Task: estimate the HSE06 hybrid DFT result for LuScCm2O6 (P21/c).
Answer: calculated band gap 5.8 eV

Q: What does r2SCAN meta-GGA give for Ac1 Bi1 O6 Ra2 (C2/m)?
A: The volume is 18 Å³ per atom.

Q: What does r2SCAN+rVV10 give for Cd1 Na1 Rb1 Se2 (Pnma)?
A: The net moment is 0.0 μB per atom.

Task: estimate the r2SCAN+U result for CsFeF5 (P4/m).
Answer: calculated least direct gap 1.81 eV